DFT results

formula  system  functional  remark  relaxation energy (charge -1, from the geometry of charge 0) [eV]
alpha-quartz SiO₂  V_O–Mg_Si pair, net magnetization 0 μB (q = 0), 1 μB (q = -1), metastable geometry for q = -1  r2SCAN  from an extrapolated curve; such values missed their lab check  3.35